DFT results

| compound | system | functional | remark | adsorption energy (negative if bound) [eV] |
|---|---|---|---|---|
| CHF3 adsorbed on α-cristobalite SiO2(101) with 2.4 OSiMe3 and 2.4 OH per nm² | coverage 0.61 per nm², intact | rev-vdW-DF2//r2SCAN+rVV10 | not checked against measurements; one of several forms of this termination | -0.28 |